Within DFT-PBEsol, Cd2GaAl [C2/m] is found to have an average DOS within approximately ±0.2 eV of the Fermi level of 0.337 states/eV per atom and a Fermi velocity averaged over the Fermi surface of 12.57 10⁵ m/s.